GaScP2 (P3m1), pressure: 6 GPa; GW (G0W0@PBE); theoretical energy band gap: 1.97 eV
HfBi2PbO6 (Pmm2); GGA-PBEsol; theoretical energy band gap: 0.77 eV